DFT-r2SCAN gives tetragonal AgNa₂AsSe₄ in I4̄ (with the lattice vectors of Na₂AgAsS₄) (remark: without LO-TO splitting) a highest phonon wavenumber at q = 0 (without LO–TO splitting) of 303 cm^-1.
DFT-PBEsol gives orthorhombic Zr₂Lu₃YP₆ in Amm2 (biaxial ε_∥ = -0.75%, (010) plane) an atomic volume of 19.3 Å^3/atom.
DFT-HSE06 predicts that monoclinic ordered Ti₂BiSb₀.₅As₂.₅ in Pm has an average DOS within approximately ±0.4 eV of the Fermi level of 0.202 states/eV per atom and a mixing energy relative to Ti₂BiSb₃ and Ti₂BiAs₃ in the Fmm2 structure of 7.423 meV per atom.
DFT-r2SCAN predicts that cubic Hg₄Cd₃ZnMg₄ in P4̄3m (remark: without LO-TO splitting) has a highest phonon wavenumber at q = 0 (without LO–TO splitting) of 212 cm^-1.
optB88-vdW predicts that orthorhombic Ge₃S₂Se in Immm has an atomic volume of 22.0 Å^3/atom.
MACE-MPA-0 (machine-learned potential) predicts that monoclinic MoVHf₆Si₄ in C2/m (remark: doubtful: it relaxed to a cell whose proportions differ from the given one's by over 8%) has a maximum zone-centre vibrational frequency of the computational cell of 313.9 cm^-1 and a mixing energy relative to Hf₃MoSi₂ and Hf₃VSi₂ in the Cmmm structure of -0.176 meV per atom.
DFT-HSE06 predicts that orthorhombic ordered Ga₀.₅Al₀.₅N in Pmc2₁ has a calculated minimum direct band gap of 4.421 eV.
DFT (LDA) predicts that tetragonal Zn₂Mg₄GeO₈ in I4/mmm (remark: doubtful: it includes the strain energy of another functional's geometry) has an E_form of -2.54 eV/atom.